1. CsRbCdZrO4 in I-4: MACE-MPA-0 (machine-learned potential) E_f -2.15 eV atom⁻¹